crystal & space group & theory & result \\
\hline
O10 P3 Pb2 & No. 8 & DFT (PBEsol) & V/N 13.2 Å3/atom \\
Cd2 Se5 Sn4 Te1 & No. 156 & DFT (PBEsol) & electronic DOS in a window of about ±0.4 eV centered on the Fermi energy 0.140 states/eV per atom \\